Simulation summary

[DFT-PBE] monoclinic B4N3P (space group Cm), sheared by +3.6% between the [010] and [100] axes: computed electronic band gap = 1.4 eV
[HSE06@PBE] trigonal InAlN2 (space group P3m1), (0001) plane strained biaxially by -1%: computed direct gap Eg,dir = 2.020 eV; vs experiment: Al0.5In0.5N (alloy, wurtzite, P63mc): optical gap = 2.56 eV (film, sputtered on sapphire, degenerate n-type 10^20-10^21 cm-3, Burstein-Moss shifted)
[r2SCAN+D3(BJ)] aluminium antimonide (AlSb), using the GaSb cell parameters: isotropic shear modulus μ (Hill approximation) = 32.86 GPa, polycrystalline Young's modulus (Hill) = 84.22 GPa, single-crystal elastic constant C11 = 94.06 GPa, single-crystal elastic constant C12 = 49.35 GPa, single-crystal elastic constant C44 = 42.54 GPa; vs experiment: unstrained AlSb (F-43m): shear modulus = 33 GPa (polycrystal, 298 K), Young's modulus = 83 GPa (polycrystal, 298 K), C12 = 43.41 GPa (single crystal, 298 K), C44 = 40.76 GPa (single crystal, 298 K); unstrained AlSb (sphalerite, F-43m): C11 = 89.39 GPa (300 K, ultrasonic wave propagation)
[DFT-PBE] hexagonal iron monoselenide, (0001) plane strained biaxially by +0.75%: perpendicular strain ε⊥ along the (0001) normal = -0.412 %
[GFN1-xTB (tight binding)] rock-salt TiN (space group Fm-3m): isotropic shear modulus μ (Hill approximation) = 101.3 GPa, polycrystalline Young's modulus (Hill) = 265.6 GPa, single-crystal elastic constant C11 = 369.1 GPa, single-crystal elastic constant C12 = 167.2 GPa, single-crystal elastic constant C44 = 101.5 GPa, Poisson's ratio (Hill) = 0.311; vs experiment: shear modulus = 192 GPa (cubic), Young's modulus = 440 GPa, C11 = 631 GPa (cubic), C12 = 171 GPa (cubic), C44 = 163 GPa (cubic), Poisson's ratio = 0.19 (polycrystal, 298 K)
[vdW-DF-cx] cubic Tl3PBr6 (space group Fm-3m), using the Cs3PBr6 cell parameters: computed direct gap Eg,dir = 0.987 eV
[DFT-PBEsol] orthorhombic elemental selenium (Se) (space group Pmma): distance from selenium to the furthest atom in its first coordination sphere = 2.952 Å
[SevenNet-l3i5 (machine-learned potential)] orthorhombic cadmium germanium diarsenide (CdGeAs2) (space group Aem2): heat of formation = -0.1 eV per atom; vs experiment: CdGeAs2 (I-42d): formation enthalpy = -64.8 kJ/mol